Computed values

| Formula | Space group | System | Functional | Remark | Result | lab value |
|---|---|---|---|---|---|---|
| Lu2HgS4 | Pnma | - | r²SCAN+rVV10 | - | calculated direct gap E_g^dir 2.05 eV | - |
| NbN-gated GaN with a 14-monolayer nitride barrier (layer sequence 9×Al, 1×In, 4×Al) and In in channel monolayer 3 at strain ε = −1.5% | - | - | Our DFT code (LDA) | planes in order from the GaN | 2DEG density 19.3 10¹²/cm²; smallest buckling of any nitride plane 0.56 angstrom; 2DEG depth 5.56 angstrom; energy difference between subbands 1.10 eV | - |
| GeHoPd | #44 | - | r2SCAN | - | formation enthalpy -1.06 eV per atom | - |
| rock-salt LiCl | Fm-3m | - | r2SCAN | - | ρ 2.10 g/cm³; energy relative to competing phases -2023 meV atom⁻¹ | density 2.068 g/cm³ (rock salt, 295 K, X-ray density) |
| SnGeS3 | P21/c | - | r²SCAN+rVV10 | - | ρ 3.90 g/cm³; energy relative to competing phases -5 meV atom⁻¹; atomisation energy per atom 3.80 eV per atom | density 3.879 g/cm³ (monoclinic, calculated from X-ray cell) |
| GaP with 5×10¹⁶ cm⁻³ Mg at +0.6% strain | - | - | VASP (PBEsol) | - | impurity ionization energy 42.7 meV; r_rms 2.61 nm; impurity freeze-out temperature 142 K | - |
| GaPPt₅ | #123 | - | r2SCAN | - | formation enthalpy -0.50 eV per atom | - |
| Ba₃Dy₄O₉ | #146 | - | r2SCAN | 4f levels left out | calculated direct gap E_g^dir 4.17 eV | - |
| Na₂O₃Zr | #12 | - | r²SCAN+rVV10 | - | magnetization M 0.00 μB/atom | - |
| ⅔ As + ⅓ H on Si(111) at −1% strain | - | - | Our DFT code (LDA) | - | ΔE_graft -0.286 eV per site; ionization energy I 5.05 eV; E_ea 4.67 eV | - |
| HfPt3 | R-3m | - | r2SCAN | - | ρ 19.70 g/cm³; energy relative to competing phases 10 meV atom⁻¹; atomisation energy per atom 6.99 eV per atom; DOS at the Fermi level 0.15 per eV per atom | - |
| HgS₄Y₂ | #227 | - | r²SCAN+rVV10 | - | V/N 25.2 Å³/atom | - |
| cubic PZr | - | - | r²SCAN+rVV10 | - | formation enthalpy -1.53 eV per atom | - |
| AcGaO₄Ra | #107 | - | r2SCAN | - | V/N 15.3 Å³/atom | - |
| Cu₃PtSn₄Th₂ | #115 | - | PBE | - | magnetization M 0.00 μB/atom | - |
| LiCdPO4 | I-4 | - | r²SCAN+rVV10 | - | ρ 4.04 g/cm³; energy relative to competing phases 103 meV atom⁻¹; atomisation energy per atom 4.74 eV per atom | - |
| RhScSi (100) | #62 | - | r2SCAN | - | E_surf 2.05 J m⁻² | - |
| Cd₅N₃Ti₄ | #166 | - | r2SCAN | - | formation enthalpy -1.02 eV per atom | - |
| BNa₃O₃ | #14 | - | an optimally tuned hybrid | - | calculated energy gap 7.64 eV | - |
| ZnS2 | Pa-3 | neutral Zn vacancy, Zn-rich | r2SCAN | - | formation energy 2.38 eV | - |
| AsBeRb (0001) | #194 | - | r²SCAN+rVV10 | - | E_surf 0.62 J m⁻² | - |
| GaSb on AlGa3Sb4 at +0.9% strain, cation first | - | - | HSE06 with PBE spin-orbit shift and PBE potential alignment | positive if it keeps its carrier in the second material | valence band offset -0.117 eV; conduction band discontinuity -0.173 eV | - |
| 3-fold coordinated V_O in polar-phase HfO₂ for Δμ(O) = −2 eV | - | - | VASP (HSE06 single points, Freysoldt) | - | trap depth of the first electron 2.49 eV; ionic relaxation energy for the first excess electron 1.24 eV | - |
| CdO₄Y₂ | #227 | - | PET-OMat, on slabs that it relaxed and DFT didn't | - | average surface energy of the equilibrium crystal shape from slabs relaxed only with a machine-learning potential 1.02 J m⁻²; A_hkl/A_total of the dominant {hkl} form in the Wulff construction (MLIP-only slab relaxation) 43 %; flatness of the equilibrium crystal shape from slabs relaxed only with a machine-learned interatomic potential 1; elongation of the equilibrium crystal habit, based on surface slabs optimised with a machine-learned potential alone 1; ECS sphericity from surface slabs optimised with an ML potential alone 0.95 | - |